| Crystal | Case | Theory | Remark | Result |
|---|---|---|---|---|
| C interstitial near the interface of SiO2 on the (0001) and (000-1) faces of 4H-SiC, model 3 | 1.5 Å into the 4H-SiC from interface 1, the Si face, (0001), of 4H-SiC against SiO2, bonded to 2 C + 1 Si at charge +2, bonded to 1 C + 3 Si at charge -2 | DFT-HSE06 | one site in one model; the defect moves or rebonds away from this site; its depth differs with its charge; this method missed its lab check | ε(+1/0) − E_VBM, a-SiO2 3.80 eV; CTL (+1/0) depth below the a-SiO2 CBM 3.68 eV |
| an N vacancy near the interface of SiO2 on Si3N4 | 1.1 Å into the amorphous SiO2 from interface 1, at a site bonded to 3 Si | DFT-HSE06 | one site in one model; the defect moves or rebonds away from this site; its rebonding leaves an atom further out short of a bond; not converged with the cell's size; this method missed its lab check | ε(0/-1) − E_VBM, a-SiO2 5.38 eV; CTL (0/-1) depth below the a-SiO2 CBM 2.09 eV |